Calculations on orthorhombic Cs₂Te₃ in Cmc2₁ (strained +1.5% in shear between [100] and [010]) with PBE+D3(BJ) yield a reciprocal of the direction-averaged inverse hole effective mass of 1.042 m_e. With PBE, we obtain for orthorhombic Sn₂SSe in Pmm2 an E_f of -0.41 eV atom⁻¹.